We ran rev-vdW-DF2 on SiH$_{2}$Br$_{2}$ adsorbate on Mo$_{5}$Si$_{3}$(110), Si-terminated and found that its zero-point energy change on adsorption is -0.04 eV, its net Bader charge on the adsorbate is -0.47 e, its work function change on adsorption (one adsorbate per 1.01 nm²) is 0.17 eV and its highest harmonic wavenumber of the adsorbate is 1598 cm-1. We ran rev-vdW-DF2 on Al(Me-amd)(C2H5)2 adsorbed on Al/Cu-terminated η2-CuAl(001) (axes b < c < a) (Me-amd: N,N'-dimethylacetamidinate) and found that its zero-point energy change on adsorption is 0.03 eV, its net Bader charge on the adsorbate is -1.64 e, its work function change on adsorption (one adsorbate per 1.48 nm²) is -0.16 eV and its highest harmonic wavenumber of the adsorbate is 3007 cm-1. We ran rev-vdW-DF2 on AlF$_{3}$ on Pt(111) and found that its zero-point energy change on adsorption is 0.01 eV, its net Bader charge on the adsorbate is -0.02 e, its work function change on adsorption (one adsorbate per 1.29 nm²) is 0.68 eV and its highest harmonic wavenumber of the adsorbate is 830 cm-1.